DFT results

crystal	space group	functional	result
CaIr2GaAs	P4/nmm	DFT (r2SCAN)	bulk elastic modulus 149 GPa
Zr₄IrPd₃	Pm, #6	DFT (r2SCAN)	D(EF) 0.70 per eV per atom
KHgSbBr₆	P312, #149	r²SCAN+rVV10 shifted to the HSE06 gap	photon energy hν at the 1 per micron onset of direct absorption 3.26 eV; computed absorption edge offset above Eg 0.47 eV; photon energy hν at the 10 per micron onset of direct absorption 3.91 eV; 589 nm absorption coefficient due to k-conserving transitions 0.00 per μm; theoretical maximum power conversion efficiency of a 0.5 μm thick solar cell from direct absorption 1.0 %
Co(NO₃)₂·2H₂O	P2₁/c, #14	r²SCAN+U+rVV10	electron effective mass me* at 12° from a 4.6 m₀; electron effective mass along b 11 m₀; me* at 12° from the ab-plane normal 16 m₀